DFT results

Calculations on the Rb₂TaF₂Br₄ (110) surface (space group C2/m, #12) (5.9 Å thick layer) with PET-MAD-S 1.6 (machine-learned potential) yield a surface energy of 0.08 J/m².
Calculations on the ordered Zr₀.₅Ti₁.₅N (010) surface (space group Amm2, #38) (3.5 Å thick layer) with MS1 (remark: doubtful: it includes the strain energy of another functional's geometry) yield a surface energy of 2.27 J/m².
Calculations on the CrB-type NbB (100) surface (9.8 Å thick layer) with PET-OMat-S (machine-learned potential) yield a surface energy of 3.45 J/m².
With HSE12, we obtain for the MnHfSb₂ (101̄0) surface (space group P3̄m1, #164) (10.3 Å thick layer) (remark: doubtful: it includes the strain energy of another functional's geometry) a surface energy of 0.84 J/m².
With DFT-HSE06, we obtain for the Y₃Zn₂Si₄ (001) surface (space group C2/m, #12) (15.7 Å thick layer) (remark: doubtful: it includes the strain energy of another functional's geometry) a surface energy of 1.18 J/m².
Calculations on the Au₈Ga₂Sb (110) surface (space group C2/m, #12) (3.7 Å thick layer) with DFT-r2SCAN (remark: doubtful: it includes the strain energy of another functional's geometry) yield a surface energy of 0.72 J/m².
Calculations on the Hf₂Zn (100) surface (space group I4/mmm, #139) (6.4 Å thick layer) with DFT-PBEsol yield a surface energy of 2.11 J/m².
With sX-LDA, we obtain for the (11-20) surface of BaSrBiAt (space group R3m) (5.0 Å film) (remark: doubtful: it includes the strain energy of another functional's geometry) a surface energy of 0.45 J/m².
Calculations on the AgZn₄ (001) surface (space group Immm, #71) (6.8 Å thick layer) with PET-OMat-S (machine-learned potential) yield a surface energy of 0.92 J/m².
Calculations on the Fe₂Ni₃Cu (110) surface (space group P4/mmm, #123) (7.0 Å thick layer) with EAM (force field) yield a surface energy of 1.70 J/m².
With PET-OMat-S (machine-learned potential), we obtain for the (0001) surface of Ta2WCo9 (space group P-3m1) (12.4 Å film) a surface energy of 2.40 J/m².
With DFT-PBEsol, we obtain for the MgScCu₂Ga₂ (112̄0) surface (space group P3̄m1, #164) (4.2 Å thick layer) a surface energy of 1.41 J/m².
With r²SCAN+SOC, we obtain for the LaAgZn₂ (110) surface (space group Fm3̄m, #225) (4.8 Å thick layer) a surface energy of 0.85 J/m².
With EAM (force field), we obtain for the Heusler TiCo₂Al (110) surface (space group Fm3̄m, #225) (4.1 Å thick layer) a surface energy of 1.47 J/m².
With DFT (LDA), we obtain for the NiSnSb (010) surface (space group Pmn2₁, #31) (10.9 Å thick layer) (remark: doubtful: it includes the strain energy of another functional's geometry) a surface energy of 1.46 J/m².
With PET-MAD-S 1.6 (machine-learned potential), we obtain for the TiRhZn (112̄0) surface (space group P3̄m1, #164) (8.7 Å thick layer) a surface energy of 1.75 J/m².